formula & system & method & remark & transition level above valence band of amorphous In2O3 (+4/+2) [eV] & transition level above valence band of amorphous In2O3 (+2/0) [eV] \\
\hline
V_O+NH near the interface of amorphous HfO$_{2}$ on amorphous In$_{2}$O$_{3}$ & distance from interface 1 into the amorphous HfO$_{2}$: 5.4 Å & r²SCAN & one site in one model; the passivant doesn't stay bonded at the defect; a nearby site is lower; a lower state of another sort isn't counted; includes a wider rearrangement of the stack; the same calculation in HSE06 missed its lab check & 0.63 & 0.64 \\